{"compound": "Ba4Al2Te2S5", "space_group": "P4/mbm", "method": "DFT-HSE06", "calculated least direct gap [eV]": 3.59, "calculated band gap with spin-orbit coupling [eV]": 3.38}
{"compound": "KNaTe", "space_group": "Pnma", "method": "DFT-HSE06", "calculated least direct gap [eV]": 2.80, "calculated band gap with spin-orbit coupling [eV]": 2.57, "density [g/cm³]": 3.07, "energy above competing phases [meV/atom]": -28}
{"compound": "FeCrTeO6", "space_group": "P4_2nm", "method": "r2SCAN+U", "calculated least direct gap [eV]": 1.67, "calculated band gap with spin-orbit coupling [eV]": 1.67}
{"compound": "Sr3Ga2O6", "space_group": "R-3", "method": "DFT-HSE06", "calculated least direct gap [eV]": 4.46}